First-principles data

r2SCAN+D3(BJ) predicts that a sheet of PdCuBr6 (space group C2/m, no. 12) (1 layer) has a formation energy per atom of -0.42 eV/atom.
r²SCAN predicts that the Sc2Pd3Sn2 (11-20) surface (space group R3m, no. 160) (11.3 Å film) has a work function φ of 3.99 eV.
r²SCAN gives the Co4Ni3 (100) surface (space group Immm, no. 71) (3.6 Å film) an average DOS within approximately ±0.2 eV of the Fermi level of 0.794 states/eV per atom, a spin polarization around the Fermi energy of -66.99 % and a highest spin moment of any atom of 2.139 μ_B.
r²SCAN gives the Al_In defect (4-fold site) in tetragonal indium monotelluride (1 in 16) a lattice constant a of 8.606 Å, a cell length c of 7.161 Å, a ⟨d⟩ from the doped site to its 4 NNs of 2.660 Å and an atomic volume change ΔΩ/Ω0 of -0.714 %.
r²SCAN predicts that the (110) surface of PdAu8 (space group I4/mmm) (18.2 Å film) has a theoretical band gap of 0.00 eV.
PBEsol gives Ca6Pt5Au (space group Immm) a formation energy per atom of -0.80 eV/atom.
r2SCAN+D3(BJ) gives a sheet of RaGa2Br6 (space group R3) (2 layers) an electron effective mass m* of 1.04 m_0.
r²SCAN gives Sc8PdCu2 (space group C2/m, no. 12) a mean atomic volume of 20.6 Å³/atom.